DFT results

[r2SCAN meta-GGA] Si(001)/Sc₃Si₅(112̄0) heterointerface with As atoms occupying Si sites, 2D concentration of 1.12×10¹⁴ atoms per cm² (remark: an idealized interface; this method failed its lab check): energy relative to the main interface site (in place of Si, in the interior of Si) = 1.21 eV, energy relative to the main interface site (in place of Si, in the seventh atomic layer of Si) = 1.20 eV, energy relative to the main interface site (in place of Si, in the third atomic layer of Si) = 0.89 eV, energy relative to the main interface site (in place of Si, in the first atomic layer of Si) = 0.21 eV, energy relative to the main interface site (in place of Si, in the first atomic layer of Sc3Si5) = 0.10 eV, energy relative to the main interface site (in place of Si, in the third atomic layer of Sc3Si5) = 0.00 eV